Simulation summary

ωB97M-V/SMD//B3LYP-D4 with 12 explicit outer waters gives [Ga(CH5N)(H2O)5]³⁺ in aqueous solution (octahedral, singlet, ligand bound by 1 amine N; ligand, in any protonation state: methylamine) a total outer-water charge (IAO) of 0.91 e. ωB97M-V/SMD//B3LYP-D4 with 12 explicit outer waters gives [Mn(O2)(H2O)4]⁺(aq) (octahedral, quintet, ligand bound by 2 O; ligand, in any protonation state: peroxide) (remark: spin-contaminated) a total outer-water charge (IAO) of 0.43 e. ωB97M-V/SMD//B3LYP-D4 with 12 explicit outer waters gives [Co(C4H5NO4)(H2O)3] (solvent: water) (octahedral, quartet, ligand bound by 1 amine N and 2 carboxyl O; ligand, in any protonation state: iminodiacetate) a total outer-water charge (IAO) of -0.06 e. ωB97M-V/SMD//B3LYP-D4 with 12 explicit outer waters gives [VF(OH)(H2O)4]⁺(aq) (geometry: octahedral, multiplicity: 3) a total outer-water charge (IAO) of 0.40 e. ωB97M-V/SMD//B3LYP-D4 with 12 explicit outer waters gives [Hf(HPO4)(OH)4(H2O)]2− in water (octahedral, singlet, ligand bound by 1 phosphoryl O, protonated at phosphoryl O; ligand, in any protonation state: phosphate) a total outer-water charge (IAO) of -0.51 e. ωB97M-V/SMD//B3LYP-D4 with 12 explicit outer waters predicts that [ZnF3(H2O)2]⁻ in aqueous solution (trigonal bipyramidal, spin multiplicity 1) has a total outer-water charge (IAO) of -0.26 e. ωB97M-V/SMD//B3LYP-D4 with 12 explicit outer waters gives [AlBr(H2O)5]²⁺(aq) (S = 0 state in an octahedral environment) a total outer-water charge (IAO) of 0.85 e. ωB97M-V/SMD//B3LYP-D4 with 12 explicit outer waters predicts that [Si(C2H4NO2)(OH)3] (solvent: water) (trigonal bipyramidal, singlet, ligand bound by 1 O on N and 1 carbonyl O, protonated at amide N; ligand, in any protonation state: acetohydroxamate) has a total outer-water charge (IAO) of -0.02 e. ωB97M-V/SMD//B3LYP-D4 with 12 explicit outer waters gives [Te(HPO4)(OH)5]⁻ in aqueous solution (octahedral, singlet, ligand bound by 1 phosphoryl O, protonated at phosphoryl O; ligand, in any protonation state: phosphate) a total outer-water charge (IAO) of -0.15 e. ωB97M-V/SMD//B3LYP-D4 with 12 explicit outer waters gives aqueous [InCl4(H2O)2]⁻ (octahedral, singlet) a total outer-water charge (IAO) of 0.00 e. ωB97M-V/SMD//B3LYP-D4 with 12 explicit outer waters gives [Cd(HO2)3(H2O)2]⁻ in aqueous solution (trigonal bipyramidal, singlet, ligand bound by 3 O, protonated at O ×3; ligand, in any protonation state: peroxide) a total outer-water charge (IAO) of -0.35 e. ωB97M-V/SMD//B3LYP-D4 with 12 explicit outer waters gives [Cd(C3H2O4)(H2O)6] (solvent: water) (capped trigonal prismatic, singlet, ligand bound by 1 carboxyl O; ligand, in any protonation state: malonate) a total outer-water charge (IAO) of -0.09 e. ωB97M-V/SMD//B3LYP-D4 with 12 explicit outer waters predicts that [Co(H2PO4)2(H2O)4] (solvent: water) (octahedral, quartet, ligand bound by 2 phosphoryl O, protonated at phosphoryl O ×4; ligand, in any protonation state: phosphate) has a total outer-water charge (IAO) of 0.23 e. ωB97M-V/SMD//B3LYP-D4 with 12 explicit outer waters gives [Ru(C10H12N2O8)(H2O)]⁻ in aqueous solution (octahedral, doublet, ligand bound by 2 amine N and 3 carboxyl O; ligand, in any protonation state: ethylenediaminetetraacetate) (remark: a structure keeps a stray imaginary mode) a total outer-water charge (IAO) of -0.39 e. ωB97M-V/SMD//B3LYP-D4 with 12 explicit outer waters gives aqueous [MoOCl2(OH)2(H2O)]⁻ (octahedral, doublet) a total outer-water charge (IAO) of -0.12 e. ωB97M-V/SMD//B3LYP-D4 with 12 explicit outer waters gives [Y(C2H3O2)(H2O)6]²⁺(aq) (dodecahedral, singlet, ligand bound by 2 carboxyl O; ligand, in any protonation state: acetate) a total outer-water charge (IAO) of 0.60 e.